TiSi, thin film exposing the (110) face, ca. 7 Å thick, outermost silicon exchanged for boron by GGA-PBE => work function 4.2 eV